First-principles data

Crystal & Space group & Theory & Percent change of axes for 1 percent of volume (a) & Percent change of axes for 1 percent of volume (b) & Percent change of axes for 1 percent of volume (c) \\
\hline
SnHgCu2Te3S & No. 8 & r²SCAN+rVV10 & 0.36 & 0.33 & 0.32 \\